InGaPAs (R3m), (11-20) surface, 6.1 Å film / PET-OMat-S (machine-learned potential) / surface energy σ: 0.50 J m-2
Ti$_3$CrN$_4$(010) slab (C2/m), 4.4 Å thick film / GGA-PBEsol / surface energy σ: 2.91 J m-2
AgCoO2 (R-3m), (11-20) surface, 5.7 Å film / GGA-PBEsol / surface energy σ: 1.50 J m-2
YSc$_2$Al$_2$N$_5$(100) slab (C2/m), 9.2 Å thick film / GGA-PBE / surface energy σ: 2.66 J m-2